Calculated properties

[HSE] calcite CaCO3 (R-3c), +0.75% biaxial strain in the (10-10) plane: calculated band gap Eg = 7.1 eV
[LDA] AlB2N3 (P3m1), at 5 GPa: mean atomic volume = 7 Å^3/atom
[GGA-PBEsol] Cs2CaCdBr6 (Fm-3m, cubic) (remark: doubtful): hole eff. mass (directional harmonic avg.) = 1.179 m₀
[MACE-MPA-0 (machine-learned potential)] ZnPSe (Pmn21): enthalpy of formation = -0.1 eV/atom